CCHCHCH(O)CC adsorbed on Mo(321) by rev-vdW-DF2 -> nearest surface Mo distance from adsorbate C 2.15 angstrom, nearest surface Mo distance from adsorbate O 1.94 angstrom, longest carbon-carbon bond length in the adsorbate 1.60 angstrom, adsorbate C–O bond length 1.41 angstrom